Simulation summary

- a shorted capacitor of wurtzite Al0.67Sc0.33N (0001) between Mo(110) electrodes, 8 cation planes thick, ordered alloy with zigzag chains of the rarer cation, bcc Mo strained to fit the film, abrupt single-domain model, with Al in place of all the outermost cations at its top interface, polarized away from the top interface: HSE06 band edges on the r²SCAN+rVV10 line-up (remark: this method missed its lab check) conduction-band offset from the electrode Fermi level (P away from the interface) 1.32 eV, electron SBH at the interface on the head side of the polarization vector 1.79 eV, p-type SBH (polarization away from the interface) 2.98 eV, p-type Schottky barrier with polarisation pointing towards the interface 2.51 eV